We ran DFT (r2SCAN) on the barium yttrium copper sulfide BaYCuS3 in Cmcm and found that its per cent change in a-axis length for a unit-cell volume change of 1 per cent is 0.27, its Δb/b (%) per 1% ΔV/V is 0.42 and its percent c-axis strain at 1% volumetric strain is 0.31.
We ran r2SCAN+rVV10 on the platinum sulfide PtS2 in R-3m and found that its per cent change in a-axis length for a unit-cell volume change of 1 per cent is 0.03 and its percent c-axis strain at 1% volumetric strain is 0.94.